gas-phase dissociative ionization e⁻ + SnCl3(NEt2) → SnCl3⁺ + NEt2 + 2 e⁻ by PBE0-D3(BJ)//ωB97X-D3(BJ) (remark: not checked against measurements) → thermochemical threshold energy at 0 K 11.06 eV
the gas-phase dissociative electron attachment e⁻ + Ta(NMe2)2 → Ta(NMe2)⁻ + NMe2 by PBE0-D3(BJ)//ωB97X-D3(BJ) (remark: not checked against measurements) → thermochemical threshold energy at 0 K 3.57 eV
the gas-phase dissociative ionization e⁻ + WCl5(NHMe) → WCl4(NHMe) + Cl⁺ + 2 e⁻ by PBE0-D3(BJ)//ωB97X-D3(BJ) (remark: not checked against measurements) → thermochemical threshold energy at 0 K 15.04 eV
the gas-phase dissociative electron attachment e⁻ + Pt(PF3)2 → Pt(PF3)⁻ + PF3 by r²SCAN-D4//ωB97X-D3(BJ) (remark: not checked against measurements) → thermochemical threshold energy at 0 K 0.62 eV
gas-phase dissociative ionization e⁻ + Mo(MeCp)(CO)(NO) → Mo(CO)(NO)⁺ + MeCp + 2 e⁻ by r²SCAN-D4//ωB97X-D3(BJ) (remark: not checked against measurements; the double hybrid and the other functionals disagree) → thermochemical threshold energy at 0 K 11.59 eV
gas-phase dissociative ionization e⁻ + Si(NMe2)(OMe) → Si(NMe2) + OCH3⁺ (rearranged) + 2 e⁻ by r²SCAN-D4//ωB97X-D3(BJ) (remark: not checked against measurements) → thermochemical threshold energy at 0 K 11.74 eV
gas-phase dissociative electron attachment e⁻ + PH2(OiPr) → PH2⁻ + OiPr by ωB97M-V//ωB97X-D3(BJ) (remark: not checked against measurements) → thermochemical threshold energy at 0 K 2.20 eV
ionizing electron collision that splits a free ZnCl molecule to give Cl + Zn⁺ + 2e by B2GP-PLYP-D3(BJ)//ωB97X-D3(BJ) (remark: not checked against measurements) → thermochemical threshold energy at 0 K 11.39 eV
gas-phase dissociative ionization e⁻ + SnH3(SMe) → SnH2(SMe) + H⁺ + 2 e⁻ by CCSD(T)//ωB97X-D3(BJ) (remark: not checked against measurements) → thermochemical threshold energy at 0 K 16.71 eV
gas-phase ion-pair dissociation e⁻ + ICN → CI⁻ + N⁺ + e⁻, parent molecule: cyanogen iodide by B2GP-PLYP-D3(BJ)//ωB97X-D3(BJ) (remark: not checked against measurements) → thermochemical threshold energy at 0 K 21.10 eV
e + ReO3Br → O + ReO2Br+ + 2e (dissociative ionization, gas phase) by PBE0-D3(BJ)//ωB97X-D3(BJ) (remark: not checked against measurements) → thermochemical threshold energy at 0 K 15.47 eV
the gas-phase ion-pair formation e⁻ + RuF2(OH) → RuF(OH)⁺ + F⁻ + e⁻ by CCSD(T)//ωB97X-D3(BJ) (remark: not checked against measurements; a ground state's spin is unsure) → thermochemical threshold energy at 0 K 9.70 eV